TM predicts that Pt2Cu3Au3 (space group Pm) (Pm order with 43% unlike pairs) (remark: doubtful: it includes the strain energy of another functional's geometry) has a total energy minus that of the P2/m configuration in which 67% of pairs are unlike of 62.22 meV atom⁻¹.